LDA gives monoclinic Ba2BiLuO6 (C2/m) (remark: doubtful: it includes the strain energy of another functional's geometry) a structural energy difference relative to the R-3 form of 0.01 meV per atom.
LDA gives MgAgCl3 (P21/m) (remark: doubtful: it includes the strain energy of another functional's geometry) a structural energy difference relative to the R-3 form of 12.29 meV per atom.
MS1 predicts that rhombohedral Bi2Sr3 (R-3c) (remark: doubtful: it includes the strain energy of another functional's geometry) has a structural energy difference relative to the R-3 form of 82.23 meV per atom.